Calculated properties

r2SCAN+rVV10//rev-vdW-DF2 gives the reaction Ir(CH2CHCH2)* + H* → Ir* + CH3CHCH2* on Ir(211) (remark: this method puts whole depositions too far uphill) a ΔE_rxn (species adsorbed separately) of 0.72 eV.
PBEsol at r2SCAN's lattice gives an O–Al defect pair (O_{i}–Al_{Si}) in 4H-SiC in P6_3mc, No. 186 (4H structure, net charge -1, Cs-symmetric geometry) an O-C bond distance at the defect site of 1.412 angstrom.